Calculations on InGa2AlAs4 (space group P-4m2) with r2SCAN yield a ρ of 4.992 g/cm³, a ⟨dNN⟩ of 2.484 Å, a lattice parameter a of 4.084 Å, a c of 11.59 Å and a mean distance d_avg of the 4 nearest atoms from the As site of 2.505 Å.